PBEsol on rescaled r2SCAN geometries predicts that a freestanding [100]-oriented nanowire, 0.57 nm in diameter, of ditungsten nitride [I4_1/amd] (W6N3 per period, 9 atoms in total) (remark: this method missed its lab check on elements' work functions; partly reconstructed from the ideal cut) has an electron work function of 4.19 eV.
rev-vdW-DF2//r2SCAN+rVV10 gives initially bare Ta(110), after adsorbing 9.8 O per nm² (0.92 nm² cell) (remark: r2SCAN+rVV10 missed its lab check on level shifts) a φ of 4.92 eV and a work function shift with respect to the unmodified surface of -0.01 eV.
RPBE on rescaled r2SCAN geometries predicts that a free-standing 0.62 nm diameter [10-10] nanowire of Cu2Al3 [P-3m1] (15 atoms per repeat, as Al9Cu6) (remark: this method missed its lab check on elements' work functions; run without spin, though it may be magnetic) has an electron work function of 4.23 eV.
PBEsol on rescaled r2SCAN geometries predicts that a freestanding [0001]-oriented nanowire, 0.62 nm in diameter, of Pt2Al3 [P-3m1] (Al6Pt4 per period, 10 atoms in total) (remark: this method missed its lab check on elements' work functions; counted from a Fermi level inside its gap) has an electron work function of 4.39 eV.
RPBE//r2SCAN+rVV10 predicts that initially bare Ir(100), after adsorbing 10.2 N per nm² (1.18 nm² cell) (remark: a rebuilt layer, which a real surface needn't reach; r2SCAN+rVV10 missed its lab check on level shifts) has a φ of 5.46 eV and a work function shift with respect to the unmodified surface of 0.06 eV.
RPBE on rescaled r2SCAN geometries gives a free-standing 1.33 nm diameter [010] nanowire of IrSi [Pnma] (32 atoms per repeat, as Ir16Si16) (remark: this method missed its lab check on elements' work functions) an electron work function of 4.54 eV.
rev-vdW-DF2 gives an adlayer of atomic N on Rh(100) (1.16 nm² cell) (remark: the surface itself rearranges) a surface work function at 13.8 adsorbates/nm² of 6.15 eV and an average net Bader charge on each adsorbate at 13.8 nm^-2 of -0.71 e.
PBEsol on rescaled r2SCAN geometries predicts that a suspended (111)-oriented film, 1.73 nm in thickness, of purple plague [Fm-3m] (15 atomic layers, Al termination top and bottom, bulk-truncated d12(Al–Au) = 0.87 Å) (remark: this method missed its lab check on elements' work functions) has an electron work function of 4.47 eV.